Computed values

the transition state of the first step in aqueous-phase Si-O cleavage of the SiO2 model compound Si(OSiH3)2Cl-OSiH3 by HF plus H3O⁺ (3 further explicit waters, etchant at 1 mol/L, its parts already together, associative path; at this point: Si-F forms and H transfer) was studied in B3LYP-D4/C-PCM, where its Si-O distance (bond to the leaving group) equals 1.617 Å, its magnitude of the imaginary frequency equals 212 cm-1, its Si-F distance (forming bond) equals 2.153 Å and its angle between the forming bond and the bond to the leaving group equals 82 degrees.

Within B3LYP-D4/C-PCM, the second transition state in the aqueous cleavage of the Si-O bond of Si(OH)3-OGa(OH)2(H2O) (a cluster model of a silicate of Ga) by HF2⁻ (3 further explicit waters, etchant at 1 mol/L, associative path; at this point: 2 H transfers) is found to have a Si-O distance (bond to the leaving group) of 1.734 Å and a magnitude of the imaginary frequency of 705 cm-1.

Within B3LYP-D4/C-PCM, the first intermediate in the aqueous cleavage of the Si-O bond of Si(OH)2-O in the ring Si(OH)2O(Si(OH)2O) (a cluster model of strained SiO2) by H3PO4 (3 further explicit waters, etchant at 1 mol/L, associative path; at this point: adduct) is found to have a Si-O distance (bond to the leaving group) of 1.718 Å.

Within ωB97X-D3(BJ), gaseous SiO (name: silicon monoxide) is found to have a Si-O distance of 1.507 Å.

the third intermediate in the aqueous cleavage of the Si-O bond of SiF3-OSiH3 (a cluster model of SiO2) by F⁻ with NH4⁺ (3 further explicit waters, etchant at 1 mol/L, its parts already together, associative path; at this point: adduct) was studied in B3LYP-D4/C-PCM, where its Si-O distance (bond to the leaving group) equals 1.952 Å.

Within B3LYP-D4/C-PCM, the third transition state in the aqueous cleavage of the Si-O bond of Si(OSiH3)2Cl-OSiH3 (a cluster model of SiO2) by water (3 further explicit waters, in pure water, associative path; at this point: H transfer) is found to have a Si-O distance (bond to the leaving group) of 1.858 Å and a magnitude of the imaginary frequency of 536 cm-1.

the first transition state in the aqueous cleavage of the Si-O bond of Si(OSiH3)2(OH)-OSiH3 (a cluster model of SiO2) by H2O2 (keeping its O-O bond) (3 further explicit waters, etchant at 1 mol/L, associative path; at this point: Si-O forms and H transfer) was studied in B3LYP-D4/C-PCM, where its Si-O distance (bond to the leaving group) equals 1.718 Å, its magnitude of the imaginary frequency equals 324 cm-1, its Si-O distance (forming bond) equals 1.937 Å and its angle between the forming bond and the bond to the leaving group equals 176 degrees.

Within B3LYP-D4/C-PCM, the Si(OSiH3)2Cl-OSiH3 cluster model of SiO2 at the second transition state of H3PO4-mediated Si–O bond hydrolysis in water (3 further explicit waters, etchant at 1 mol/L, associative path; at this point: H transfer) is found to have a Si-O distance (bond to the leaving group) of 1.706 Å and a magnitude of the imaginary frequency of 490 cm-1.

the first transition state in the aqueous cleavage of the Si-O bond of Si(OH)2(O⁻)-OSiH3 (a cluster model of SiO2 in an alkali) by water (3 further explicit waters, in pure water, associative path; at this point: Si-O forms) was studied in B3LYP-D4/C-PCM, where its Si-O distance (bond to the leaving group) equals 1.669 Å, its magnitude of the imaginary frequency equals 176 cm-1, its Si-O distance (forming bond) equals 2.402 Å and its angle between the forming bond and the bond to the leaving group equals 176 degrees.

Within B3LYP-D4/C-PCM, the first transition state in the aqueous cleavage of the Si-O bond of Si(CH2Cl)(OH)2-OSiH3 (a cluster model of a low-k film or a silane's monolayer) by water (helped by H3PO4) (3 further explicit waters, etchant at 1 mol/L, associative path; at this point: Si-O forms and H transfer) is found to have a Si-O distance (bond to the leaving group) of 1.755 Å, a magnitude of the imaginary frequency of 405 cm-1, a Si-O distance (forming bond) of 1.853 Å and an angle between the forming bond and the bond to the leaving group of 170 degrees.

Within B3LYP-D4/C-PCM, the intermediate in the aqueous cleavage of the Si-O bond of Si(OH)-O at a bridgehead of the cage Si(OSiH2O)3SiH (a cluster model of SiO2) by water (3 further explicit waters, in pure water, associative path; at this point: adduct) is found to have a Si-O distance (bond to the leaving group) of 1.731 Å.

the transition state in the aqueous cleavage of the Si-O bond of Si(CH3)3-OSi(OH)3 (a cluster model of a silylated oxide or low-k film) by water (helped by H3PO4) (3 further explicit waters, etchant at 1 mol/L, direct path with no adduct; at this point: Si-O forms, Si-O breaks and 2 H transfers) was studied in B3LYP-D4/C-PCM, where its Si-O distance (bond to the leaving group) equals 2.348 Å, its magnitude of the imaginary frequency equals 77 cm-1, its Si-O distance (forming bond) equals 1.903 Å and its angle between the forming bond and the bond to the leaving group equals 177 degrees.

Within B3LYP-D4/C-PCM, the third transition state in the aqueous cleavage of the Si-O bond of Si(C2H5)(OH)2-OSiH3 (a cluster model of a low-k film or a silane's monolayer) by HF with H3O⁺ (3 further explicit waters, etchant at 1 mol/L, its parts already together, associative path; at this point: Si-O breaks and H transfer) is found to have a Si-O distance (bond to the leaving group) of 2.266 Å and a magnitude of the imaginary frequency of 114 cm-1.

Within B3LYP-D4/C-PCM, the first intermediate in the aqueous cleavage of the Si-O bond of Si(OH)3-OH by HF with acetic acid (3 further explicit waters, etchant at 1 mol/L, its parts already together, associative path; at this point: adduct) is found to have a Si-O distance (bond to the leaving group) of 1.774 Å, a Si-F distance (new bond) of 1.718 Å and an angle between the new bond and the bond to the leaving group of 178 degrees.

the second intermediate in the aqueous cleavage of the Si-O bond of Si(OH)2F-OSi(OH)3 (a cluster model of SiO2) by two HF (3 further explicit waters, etchant at 1 mol/L, its parts already together, associative path; at this point: adduct) was studied in B3LYP-D4/C-PCM, where its Si-O distance (bond to the leaving group) equals 1.926 Å.

the first intermediate in the aqueous cleavage of the Si-O bond of Si(OH)F2-OSiH3 (a cluster model of SiO2) by H2SO4 (3 further explicit waters, etchant at 1 mol/L, its parts already together, associative path; at this point: adduct) was studied in B3LYP-D4/C-PCM, where its Si-O distance (bond to the leaving group) equals 1.633 Å.

the second transition state in the aqueous cleavage of the Si-O bond of Si(OH)2-O in the ring Si(OH)2O(SiH2O) (a cluster model of strained SiO2) by HF2⁻ (3 further explicit waters, etchant at 1 mol/L, associative path; at this point: Si-O breaks and H transfer) was studied in B3LYP-D4/C-PCM, where its Si-O distance (bond to the leaving group) equals 2.073 Å and its magnitude of the imaginary frequency equals 88 cm-1.

Within B3LYP-D4/C-PCM, the first intermediate in the aqueous cleavage of the Si-O bond of Si(OH)3-OSiF3 (a cluster model of SiO2) by water (helped by H3PO4) (3 further explicit waters, etchant at 1 mol/L, associative path; at this point: adduct) is found to have a Si-O distance (bond to the leaving group) of 1.729 Å.

the first transition state in the aqueous cleavage of the Si-O bond of SiF3-OSiH3 (a cluster model of SiO2) by HCl (3 further explicit waters, etchant at 1 mol/L, its parts already together, associative path; at this point: Si-O forms) was studied in B3LYP-D4/C-PCM, where its Si-O distance (bond to the leaving group) equals 1.595 Å, its magnitude of the imaginary frequency equals 150 cm-1, its Si-O distance (forming bond) equals 2.197 Å and its angle between the forming bond and the bond to the leaving group equals 87 degrees.

the first transition state for Si–O bond cleavage in Si(OSiH3)F2-OSiH3 (SiO2 cluster model) by H2SO4 in water (3 further explicit waters, etchant at 1 mol/L, its parts already together, associative path; at this point: Si-O forms) was studied in B3LYP-D4/C-PCM, where its Si-O distance (bond to the leaving group) equals 1.629 Å, its magnitude of the imaginary frequency equals 133 cm-1, its Si-O distance (forming bond) equals 2.261 Å and its angle between the forming bond and the bond to the leaving group equals 84 degrees.

the fifth transition state in the aqueous cleavage of the Si-O bond of SiF3-OSi(NH2)3 (a cluster model of silicon oxynitride) by water (helped by H3PO4) (3 further explicit waters, etchant at 1 mol/L, associative path; at this point: H transfer) was studied in B3LYP-D4/C-PCM, where its Si-O distance (bond to the leaving group) equals 1.930 Å and its magnitude of the imaginary frequency equals 471 cm-1.

Within B3LYP-D4/C-PCM, the second transition state in the aqueous cleavage of the Si-O bond of Si(OH)3-OB(OH)2 (a cluster model of borosilicate glass) by OH⁻ (3 further explicit waters, etchant at 1 mol/L, associative path; at this point: Si-O breaks) is found to have a Si-O distance (bond to the leaving group) of 2.264 Å and a magnitude of the imaginary frequency of 173 cm-1.

Within B3LYP-D4/C-PCM, the first transition state in the aqueous cleavage of the Si-O bond of SiF2-O in the ring SiF2O(SiH2O)3 (a cluster model of SiO2) by water (3 further explicit waters, in pure water, associative path; at this point: Si-O forms) is found to have a Si-O distance (bond to the leaving group) of 1.617 Å, a magnitude of the imaginary frequency of 174 cm-1, a Si-O distance (forming bond) of 2.274 Å and an angle between the forming bond and the bond to the leaving group of 83 degrees.

Within B3LYP-D4/C-PCM, the second transition state in the aqueous cleavage of the Si-O bond of Si(OSiH3)2(OH)-OSiH3 (a cluster model of SiO2) by F⁻ with NH4⁺ (3 further explicit waters, etchant at 1 mol/L, its parts already together, associative path; at this point: Si-O breaks) is found to have a Si-O distance (bond to the leaving group) of 2.425 Å and a magnitude of the imaginary frequency of 141 cm-1.